Within rev-vdW-DF2, TaNbAsP (Cm) is found to have a mixing energy relative to Nb2AsP and Ta2AsP in the Cm structure of 1.635 meV per atom.